According to DFT (PBEsol), F$_{\mathrm{C}}$ in HfZrCS in P$\bar{6}$m2 (site fraction 1/8) has a ΔE$_{sub}$ of 0.29 eV.
According to DFT (PBEsol), Cl$_{\mathrm{Se}}$ (site 2 of 4) in Pb$_{7}$Se$_{4}$Te$_{3}$ in Cm (site fraction 1/12) (remark: doubtful) has a ΔE$_{sub}$ of -0.21 eV.